{"compound": "(2×1) Si(100) with Cl on every dimer atom, one each", "system": "etch step Cl(g) → Cl (on its neighbour Si), with none of the surface's bonds parted (the first reaction of Cl• near the Si-Si back bond of (*O)(*Si)(*SiCl)SiCl; O inserted in one of its back bonds), 1.18 nm² supercell", "method": "r2SCAN+rVV10", "remark": "a structure isn't fully relaxed; its electronic state is in doubt", "equilibrium length of the newly formed Si-Cl bond in the optimized product structure [angstrom]": 2.22}
{"compound": "HZO", "space_group": "No. 4", "system": "Au-on-Hf substitution, chemically ordered alloy", "method": "HSE06", "remark": "spin-orbit coupling matters here, and is left out; less sure for a partly filled d or f shell; a charge may not be stable; the host's gap may be too narrow", "(+1/0) level relative to the valence band maximum [eV]": 1.35, "(+1/0) level's depth below the conduction band minimum [eV]": 4.39, "(0/−1) level relative to the valence band maximum [eV]": 1.49, "(0/−1) level's depth below the conduction band minimum [eV]": 4.24}
{"compound": "Si-rich hydrogenated amorphous silicon nitride (a-SiN:H, 13 at.% H, Si52N56H16 supercell)", "system": "reaction Si-N + HCl → Si-Cl + H-N of one molecule with one Si-N bond, for cleavage of one 1.78 Å bond selected for a low saddle-point energy, between the attacked Si (bonded to 3 N, 1 Si) and the leaving N (bonded to 3 Si, at 103° and 113° to the bond)", "method": "rev-vdW-DF2 on r2SCAN+rVV10 geometries", "remark": "the same calculation in r2SCAN+rVV10 missed its lab check on reaction energies; the glass is a bond-switching model; the attacked bond doesn't fully break", "ΔE_rxn (vs. free molecule + empty glass, negative = favourable) [eV]": -0.72}
{"compound": "α-cristobalite SiO2(101) with 4.9 single silanols per nm²", "system": "reaction O-InMe2* + glycol → O-InMe(OCH2CH2OH)* + CH4 (co-reactant's ligand exchange; following O-H* + InMe3 → O-InMe2* + CH4; the grafted In is bonded to one O and one OH of the surface), 1.63 nm² cell", "method": "r2SCAN+rVV10", "ε_HOMO of the starting slab relative to the vacuum level [eV]": -6.59, "lowest unoccupied energy level of the starting slab with respect to vacuum [eV]": -1.40, "change in the supercell dipole moment along the outward surface normal from the pre-reaction surface to the TS [e Å]": 0.45}
{"compound": "interstitial hydrogen near the HfO2/Ge(001) heterointerface", "system": "0.2 Å into the amorphous HfO2 from interface 1, the upper (001) face of Ge against HfO2, bonded to 1 O at charge +1, bonded to 1 O at charge -1", "method": "HSE06", "remark": "one site in one model; includes a wider rearrangement of the stack; the H stays a proton, with its electrons on the stack's own atoms; its depth differs with its charge; this method missed its lab check; includes rebonding", "mass-weighted structural difference between the equilibrium geometries in charge states +1 and -1 [amu^½ Å]": 32.6}
{"compound": "step HCOOH* → COOH* + H* on TMM-precovered Ru(10-15) (2.2 TMM/nm²)", "system": "1.35 nm² cell, tmm: trimethylenemethane", "method": "rev-vdW-DF2", "remark": "this method missed its lab check on clean surfaces' barriers; the layer rearranges into a lower form than its reference; an adsorbed state may be short-lived; the layer has a lower arrangement that the search missed; the barrier may be too high, as the path starts above the reactants' lowest state; counts from the reactant's rearranged layer; the top may be too high, as its layer is in a higher form than the reactant's; the search may have missed a lower arrangement of the layer", "forward activation barrier from the adsorbed reactant [eV]": 0.57}
{"compound": "a-Si3N4 (NH2 areal density = 4.3 nm⁻², NH areal density = 4.3 nm⁻²)", "system": "etch step (*N)SiF3 + HF(g) + HF(g) → *NH + HF(g) + SiF4(g) (HF breaking the last Si-N back bond, with a second HF as the proton's relay; once the site has reacted with 2 HF), scission of the 1.68 Å bond at the Si with starting bonds Si-F 1.57, 1.58, 1.59 Å and Si-N 1.68 Å, in-plane cell area 1.16 nm²", "method": "rev-vdW-DF2//r2SCAN+rVV10", "remark": "not checked against measurements; one patch of a glass that a learned potential made; one site of one small amorphous model; the reference surface relaxed to a lower form; the surface is metastable, as it has a lower form", "ΔE_rxn (separated reactants → separated products, best site found) [eV]": -0.80}
{"compound": "H3O⁺-assisted cleavage of the Ge–N bond in GeF3-NHGe(OH)3 (a model cluster for the oxidized germanium nitride surface) by HF in water", "system": "associative mechanism, 3 additional explicit waters, preformed etchant complex at 1 mol/L", "method": "PBE0-D3(BJ)/SMD//B3LYP-D4", "remark": "this method missed its lab check", "Gibbs free energy of the reactant complex relative to the separated reactants at 25 °C [kJ mol⁻¹]": 26.1, "G_rel of the 1st intermediate (adduct, T = 25 °C, referenced to separated reactants) [kJ mol⁻¹]": 4.8, "ΔG‡ of TS2 (3 H transfers) measured from the separated reactants at 25 °C [kJ mol⁻¹]": 11.6, "ΔG of the second intermediate vs. separated reactants (adduct, 25 °C) [kJ mol⁻¹]": -19.9, "free-energy change from the separated reactants to the third transition state at 25 °C (formation of the Ge-F bond and transfer of 2 H) [kJ mol⁻¹]": -2.6, "relative free energy ΔG of the adduct INT3 at 25 °C with the separated reactants as reference [kJ mol⁻¹]": -52.3}
{"compound": "2-atom Cu cluster on hydroxylated monoclinic HfO2(-111), with 2.3 terminal OH and 2.3 bridging OH per nm²", "system": "lowest-energy structure found, unreacted with the surface", "method": "PBEsol", "remark": "the same calculation in r2SCAN+rVV10 missed its lab check", "E_b = [n E_adatom/slab − E_cluster/slab − (n − 1) E_slab]/n [eV]": 1.02, "energy cost of splitting off one atom as an isolated adatom [eV]": 2.05}
{"compound": "alpha-alumina", "system": "Ag-on-Al substitution, spin-polarized, total moment 1 μB at charge state +1 and 2 μB at charge state 0", "method": "DD-r2SCAN", "remark": "such values missed their lab check", "vertical optical emission energy, conduction band to defect, charge +1 before capture [eV]": 6.89, "Franck-Condon photoionization energy for electron release from charge 0 [eV]": 9.25, "vertical emission energy for radiative hole capture at charge state 0 [eV]": 0.90, "E_opt (vertical), hole photoionization to the valence band from charge +1 [eV]": 3.26}
{"compound": "a stack of MoS2, WS2 and WS2 (bottom to top) in AbA BaB AcA stacking", "system": "sites lettered from the bottom, anions in capitals, strained to a common lattice", "method": "rev-vdW-DF2", "remark": "not checked against measurements; this method probably binds layers somewhat too strongly", "interlayer binding energy per interface [meV/Å^2]": 22.56}
{"compound": "the reaction Pt(CH3)3Cp(g) + 23 O3(g) → Pt(s) + 8 CO2(g) + 23 O2(g) + 7 H2O(g)", "method": "rev-vdW-DF2", "remark": "this method missed its lab check, putting depositions too far uphill", "ΔE_elec of reaction [eV]": -79.45, "Gibbs reaction energy at 200 °C, all gases at 1 bar each [eV]": -88.42, "Gibbs reaction energy at 300 °C, all gases at 1 bar each [eV]": -90.39, "Gibbs reaction energy at 400 °C, all gases at 1 bar each [eV]": -92.30}
{"compound": "HCOOH* dissociation into HCO* and OH* on I-precovered Mo(321) (5.4 I/nm²)", "system": "supercell area of 1.11 nm²", "method": "harmonic transition-state theory on optB88-vdW//rev-vdW-DF2", "remark": "the same calculation in rev-vdW-DF2 missed its lab check on clean surfaces' barriers; the layer rearranges into a higher form than its reference, and a lower one may exist", "lg(k_fwd/s⁻¹) at 200 °C": 9.5, "lg(k_fwd/s⁻¹) at 300 °C": 10.1, "lg(k_fwd/s⁻¹) at 400 °C": 10.6, "log10 of the reverse reaction rate per site in s⁻¹ at unit coverages and 300 °C": -3.6}
{"compound": "reaction H2* → 2 H* on Ni-terminated δ-Ni2Si(100) (axes b < a < c) precovered with 11.5 H per nm²", "system": "supercell area of 1.05 nm²", "method": "harmonic transition-state theory on RPBE//rev-vdW-DF2", "lg(k_fwd/s⁻¹) at 200 °C": 7.1, "lg(k_fwd/s⁻¹) at 300 °C": 8.1, "lg(k_fwd/s⁻¹) at 400 °C": 8.9, "log10 of the reverse reaction rate per site in s⁻¹ at unit coverages and 300 °C": 12.9, "log10 of the reactive sticking coefficient at 300 °C, neglecting site blocking by the layer": -6.7}
{"compound": "bulk SnF4", "space_group": "I4/mmm", "system": "etch reaction SnF4(s) + 4 CF3COOH(g) → Sn(CF3COO)4(g) + 4 HF(g)", "method": "r2SCAN+rVV10", "overall reaction energy per removed atom [eV]": 1.79}
{"compound": "an extra Mo atom in amorphous Y2Si2O7", "system": "charge +1, mean over cells' lowest sites", "method": "r2SCAN", "remark": "a learned potential made the glass", "electrons lost by Mo according to Bader charge analysis [e]": 1.66, "total magnetic moment [Bohr magnetons]": 3}